Q: What does r²SCAN+U give for Co2GaF7 (space group No. 2) (remark: the magnetic order is undecided)?
A: The largest atomic moment is 2.64 μB, the magnetisation is 0.30 T and the lead of parallel spins over the best other order is -6 meV per magnetic atom.

Task: estimate the DFT (r2SCAN) result for CuGeC (space group No. 143).
Answer: density 5.37 g/cm³, energy above competing phases 73 meV/atom and cohesive energy 5.06 eV/atom

Task: estimate the DFT (r2SCAN) result for TiMnCo4Ge2 (space group P4/mmm).
Answer: density 8.46 g/cm³, energy above competing phases 4 meV/atom, cohesive energy 4.71 eV/atom and states at Fermi level 0.27 per eV per atom

Q: What does DFT (r2SCAN) give for Cr3Ru13Si16 (space group No. 146)?
A: The formation energy is -0.58 eV/atom.

Task: estimate the DFT (r2SCAN) result for BaNbN2 (space group No. 129).
Answer: net magnetic moment 0.00 μB/atom

Q: What does DFT (r2SCAN) give for PtTi2O6 (space group No. 136)?
A: The density is 6.73 g/cm³, the energy above competing phases is 25 meV/atom and the cohesive energy is 5.97 eV/atom.

Q: What does r²SCAN+rVV10 give for In2S (space group P63/mmc)?
A: The density is 5.87 g/cm³, the energy above competing phases is 129 meV/atom, the cohesive energy is 3.13 eV/atom and the states at Fermi level is 0.30 per eV per atom.
In the lab, In2S (phase not stated) shows a density of 5.9 g/cm³.

Task: estimate the DFT (r2SCAN) result for Sr2CoN2(110) (space group No. 139).
Answer: surface energy 0.62 J/m2

Q: What does DFT (r2SCAN) give for YFe3Co2 (space group No. 191)?
A: The formation energy is -0.09 eV/atom.

Task: estimate the DFT (r2SCAN) result for Ba2CaY2C3 (space group No. 2).
Answer: formation energy -0.24 eV/atom

Q: What does r²SCAN+rVV10 give for α-germanium selenide?
A: The formation energy is -0.21 eV/atom.
Measurements on GeSe (Pnma) find a formation enthalpy of -50.3 kJ/mol (298.15 K).

Task: estimate the DFT (r2SCAN) result for BeB2O4 (space group Cc).
Answer: formation energy -2.68 eV/atom

Q: What does DFT (r2SCAN) give for Co3GaGe3 (space group No. 2)?
A: The density is 8.10 g/cm³, the energy above competing phases is 78 meV/atom, the cohesive energy is 4.13 eV/atom and the states at Fermi level is 0.10 per eV per atom.

Q: What does DFT (r2SCAN) give for the (111) surface of ThAgSbO (space group P4/nmm)?
A: The surface energy is 0.90 J/m2.

Task: estimate the DFT (r2SCAN) result for Nb6C (space group No. 123).
Answer: density 8.25 g/cm³, energy above competing phases 84 meV/atom, cohesive energy 6.77 eV/atom and states at Fermi level 0.78 per eV per atom

Task: estimate the DFT (r2SCAN) result for KBe2TaO5 (space group No. 160).
Answer: formation energy -2.83 eV/atom